DFT results

## Ru3PtZn (space group C2/c)
r²SCAN results
average DOS within approximately ±0.4 eV of the Fermi level: 0.906 states/eV per atom

## K2HfTaO6 (space group Fm-3m), Ca_K, 1 in every 8 substituted
HISS results
average DOS within approximately ±0.4 eV of the Fermi level: 0.328 states/eV per atom

## MgCo2Sn (space group P4/mmm), Ga_Sn, 1 in every 8 substituted
r²SCAN results
remark: doubtful
average DOS within approximately ±0.4 eV of the Fermi level: 0.536 states/eV per atom
near-E_F spin polarization: 12.70 %
total spin moment per cell: 2.149 Bohr magnetons
maximum local spin moment: 1.056 Bohr magnetons

## Ni3Al2 (space group Fdd2)
LDA results
average DOS within approximately ±0.4 eV of the Fermi level: 0.610 states/eV per atom

## Ni6In2N (space group P4/mmm), neutral Ni vacancy (13-fold site), 36-atom cell
WC results
average DOS within approximately ±0.4 eV of the Fermi level: 0.792 states/eV per atom

## FeCoNi2B2 (space group Cm)
r²SCAN results
average DOS within approximately ±0.4 eV of the Fermi level: 0.671 states/eV per atom
near-E_F spin polarization: -60.30 %
maximum local spin moment: 2.570 Bohr magnetons

## A-site-ordered perovskite AgCu3V4O12, Ag_V^{×}, 40-atom supercell
GGA-PBEsol results
average DOS within approximately ±0.4 eV of the Fermi level: 0.402 states/eV per atom

## YAg5 (space group F-43m)
r²SCAN+SOC results
average DOS within approximately ±0.4 eV of the Fermi level: 0.479 states/eV per atom